compound	system	theory	remark	ν̃_harm [cm^-1]
clean Si(001)-2×1	band of the scissor of PH2 bonded to Si (one mode per cell) at the reacting site after the step PH3(g) → PH2* + H* (at the two atoms of one dimer (bare Si and bare C)), 2.4 nm² cell	rev-vdW-DF2	the product may have lower forms	1043
α-cristobalite SiO2(101) surface with 4.9 single silanol groups per nm²	loss peak (mostly the O-H stretch of OH bonded to Si) in the infrared difference spectrum (after less before, reacting groups only, field normal to the surface, 20 cm-1 line width) of the step O-H* + Si(nPr)Cl3 → O-Si(nPr)Cl2* + HCl, cell covering 1.6 square nanometres	r2SCAN+rVV10	such values missed their lab check in r2SCAN+rVV10; the product may have lower forms	3777
NH2/NH-terminated β-Si3N4(0001) (6.0 NH2 nm⁻², 6.0 NH nm⁻²)	band of the N-H stretch of weakly hydrogen-bonded NH bonded to Hf and Si (one mode per cell) at the reacting site after the step N-H* + Hf(NEtMe)4 → N-Hf(NEtMe)3* + HNEtMe, cell covering 1.5 square nanometres	rev-vdW-DF2	such values missed their lab check in r2SCAN+rVV10; the product may have lower forms	3402